With HSE06+D3(BJ), we obtain for SeS in P212121 a calculated widest gap near the Fermi level of 2.091 eV and a calculated gap between filled and empty levels of 2.091 eV.

Calculations on the (11-20) face of Ba2PI in R-3m, #166 (9.4 Å film) with HSE12+SOC yield a calculated smallest direct gap of 2.100 eV.

With HISS, we obtain for LaPt4Ag in F-43m a density of states within about 0.4 eV of the Fermi level of 0.468 states/eV per atom.

With PBEsol, we obtain for ScHf2Al3 in Imma, #74 a density of states within about 0.4 eV of the Fermi level of 0.760 states/eV per atom.